DFT results

Within transition-state theory on HSE06-D3(BJ)//r²SCAN+rVV10 with a CCSD(T) cluster correction, the etch step (*O)3SiF + PF3(g) → (*O)2SiF2 + *OPF2 (PF3 breaking the Si-O back bond) on hydroxylated α-cristobalite SiO2(101) (4.9 OH/nm², single silanols) (1.63 nm² cell) (remark: r2SCAN+rVV10 missed its lab check on barriers) is found to have a log10 of the rate of passage through the TS in s⁻¹ per free site from the gas-phase reactant at 1 Torr and 25 °C of -34.3, a log10 of the rate of passage through the TS in s⁻¹ per free site from the gas-phase reactant at 1 Torr and 250 °C of -19.1, a log10 of the rate of passage through the TS in s⁻¹ per free site from the gas-phase reactant at 1 Torr and 600 °C of -10.8, a decadic logarithm of the barrier-crossing rate constant in s⁻¹ from the adsorbed state at 25 °C of -27.8, a decadic logarithm of the barrier-crossing rate constant in s⁻¹ from the adsorbed state at 250 °C of -11.0 and a decadic logarithm of the barrier-crossing rate constant in s⁻¹ from the adsorbed state at 600 °C of -2.0.
The reaction Si-H* + InMe3 → Si-InMe2* + CH4 (ligand exchange on a hydrogen-ended surface) on Si(111), with one H on each top Si atom (1.15 nm² cell) was studied in transition-state theory on r²SCAN+rVV10 (remark: not checked against measurements), where its lg(r/s⁻¹) per vacant site for reaction from the gas phase at 100 °C and 1 Torr equals -9.2, its lg(r/s⁻¹) per vacant site for reaction from the gas phase at 200 °C and 1 Torr equals -7.2, its lg(r/s⁻¹) per vacant site for reaction from the gas phase at 300 °C and 1 Torr equals -5.8, its lg(r/s⁻¹) per vacant site for reaction from the gas phase at 400 °C and 1 Torr equals -4.8, its decadic logarithm of the unimolecular rate constant (s⁻¹) for reaction of the adsorbed complex at 100 °C equals -2.8 and its decadic logarithm of the unimolecular rate constant (s⁻¹) for reaction of the adsorbed complex at 200 °C equals 0.2.